First-principles data

We ran r²SCAN-L on tetragonal Al₅Sr₂Zn₃ [P4̄m2] (-1.5% equibiaxial strain in (110)) and found that its ΔE vs. the undeformed cell is 3.868 meV atom⁻¹ and its average in-plane normal stress (+ tensile, − compressive) is -1.810 GPa.

When zinc metasilicate ilmenite (+2% (101̄0) biaxial strain, out-of-plane dimension fixed) is calculated with PET-MAD-S 1.6 (machine-learned potential), the ΔE vs. the undeformed cell is 10.39 meV atom⁻¹ and the average in-plane normal stress (+ tensile, − compressive) is 8.714 GPa.

When trigonal AlGa₃N₄ [P3m1] (+0.8% [0001] uniaxial strain) is calculated with PET-MAD-S 1.6 (machine-learned potential), the ΔE vs. the undeformed cell is 0.813 meV atom⁻¹ and the uniaxial stress σ (positive in tension) is 2.832 GPa.

When tetragonal MgPb₄S₃Se₂ [I4mm] (applied [100]–[001] shear of +4.5%) is calculated with SevenNet-0 (machine-learned potential), the ΔE vs. the undeformed cell is 1.188 meV atom⁻¹ and the shear stress τ is 0.324 GPa.

We ran r²SCAN+rVV10 on trigonal HfPt₂Se₅Te [P3m1] (-0.75% equibiaxial strain in (0001)) and found that its ΔE vs. the undeformed cell is 1.266 meV atom⁻¹ and its average in-plane normal stress (+ tensile, − compressive) is -1.188 GPa.

When rhombohedral Al₂Ga₅P₃Sb₄ [R3m] (+1% equibiaxial strain in (0001)) is calculated with vdW-DF2, the ΔE vs. the undeformed cell is 1.699 meV atom⁻¹ and the average in-plane normal stress (+ tensile, − compressive) is 0.980 GPa.

When tetragonal IrMn₃ [I4/mmm] (+2.4% (001) biaxial strain, out-of-plane dimension fixed) is calculated with MACE-MPA-0 (machine-learned potential), the ΔE vs. the undeformed cell is 10.88 meV atom⁻¹ and the average in-plane normal stress (+ tensile, − compressive) is 5.302 GPa.

When tetragonal Pd₅SeY [P4/mmm] (-1.5% [001] uniaxial strain) is calculated with PET-OMAD-S (machine-learned potential), the ΔE vs. the undeformed cell is 1.433 meV atom⁻¹ and the uniaxial stress σ (positive in tension) is -1.781 GPa.

When monoclinic OPrSe₂V [C2/m] (-1.5% equibiaxial strain in (001)) is calculated with PET-OMat-S (machine-learned potential), the ΔE vs. the undeformed cell is 4.730 meV atom⁻¹ and the average in-plane normal stress (+ tensile, − compressive) is -2.632 GPa.

When monoclinic Co₂FeGe₄ [C2/m] (+2.4% (001) biaxial strain, out-of-plane dimension fixed) is calculated with MACE-MPA-0 (machine-learned potential), the ΔE vs. the undeformed cell is 9.550 meV atom⁻¹ and the average in-plane normal stress (+ tensile, − compressive) is 4.079 GPa.

We ran MACE-MPA-0 (machine-learned potential) on orthorhombic Ce₂FeGe₄ [Amm2] (+2% [100] uniaxial strain, lateral dimensions fixed) and found that its ΔE vs. the undeformed cell is 3.688 meV atom⁻¹ and its uniaxial stress σ (positive in tension) is 2.873 GPa.

We ran CHGNet 0.3.0 (machine-learned potential) on Pt3Si [C2/m] (-1.5% biaxial strain in the (001) plane) and found that its ΔE vs. the undeformed cell is 2.164 meV atom⁻¹ and its average in-plane normal stress (+ tensile, − compressive) is -1.367 GPa.

When trigonal CoNb₂ [P3̄m1] (-3% (0001) biaxial strain, out-of-plane dimension fixed) is calculated with SevenNet-0 (machine-learned potential), the ΔE vs. the undeformed cell is 38.44 meV atom⁻¹ and the average in-plane normal stress (+ tensile, − compressive) is -13.86 GPa.

We ran PET-OMat-S (machine-learned potential) on YB6 [Pm-3m] (+2% biaxial strain in the (110) plane, other dimensions held) and found that its ΔE vs. the undeformed cell is 9.084 meV atom⁻¹ and its average in-plane normal stress (+ tensile, − compressive) is 6.965 GPa.

We ran rev-vdW-DF2 on trigonal Bi₄SiTe₇ [P3̄m1] (+1.5% (0001) biaxial strain, out-of-plane dimension fixed) and found that its ΔE vs. the undeformed cell is 3.947 meV atom⁻¹ and its average in-plane normal stress (+ tensile, − compressive) is 1.248 GPa.

We ran MACE-MPA-0 (machine-learned potential) on tetragonal Ba₂O₄Ta [I4/mmm] (+1.6% [001] uniaxial strain) and found that its ΔE vs. the undeformed cell is 0.958 meV atom⁻¹ and its uniaxial stress σ (positive in tension) is 1.005 GPa.

When Pt2Al [Pmma] (-1.5% biaxial strain in the (001) plane) is calculated with PET-OMAD-S (machine-learned potential), the ΔE vs. the undeformed cell is 7.682 meV atom⁻¹ and the average in-plane normal stress (+ tensile, − compressive) is -5.715 GPa.

When orthorhombic BaNiO₂ [Cmcm] (+2.4% (100) biaxial strain, out-of-plane dimension fixed) is calculated with HSE06 (remark: doubtful: two programs disagree under PBEsol), the ΔE vs. the undeformed cell is 10.04 meV atom⁻¹.

When rhombohedral C₂N₂NbTi₃ [R3m] (-4.5% [112̄0] uniaxial strain) is calculated with PET-OMat-S (machine-learned potential), the ΔE vs. the undeformed cell is 26.23 meV atom⁻¹ and the uniaxial stress σ (positive in tension) is -18.75 GPa.

We ran SCAN+rVV10 on tetragonal Cd₂MgO₅Zn₂ [I4̄m2] (+1.6% (001) biaxial strain, out-of-plane dimension fixed) and found that its ΔE vs. the undeformed cell is 5.243 meV atom⁻¹ and its average in-plane normal stress (+ tensile, − compressive) is 4.116 GPa.

We ran PBEsol on Co4Ni [Immm] (+1% biaxial strain in the (100) plane) (remark: doubtful) and found that its ΔE vs. the undeformed cell is 2.864 meV atom⁻¹.

We ran PET-OMat-S (machine-learned potential) on monoclinic CoSc₅ [C2/m] (+1% (001) biaxial strain, out-of-plane dimension fixed) and found that its ΔE vs. the undeformed cell is 1.933 meV atom⁻¹ and its average in-plane normal stress (+ tensile, − compressive) is 1.405 GPa.

When tetragonal FeNi₅ [P4/mmm] (+3% (001) biaxial strain, out-of-plane dimension fixed) is calculated with EAM (force field), the ΔE vs. the undeformed cell is 24.66 meV atom⁻¹ and the average in-plane normal stress (+ tensile, − compressive) is 11.29 GPa.

When rhombohedral Hg₄SSe₂Te [R3m] (+1.5% equibiaxial strain in (101̄0)) is calculated with r2SCAN, the ΔE vs. the undeformed cell is 2.427 meV atom⁻¹ and the average in-plane normal stress (+ tensile, − compressive) is 0.917 GPa.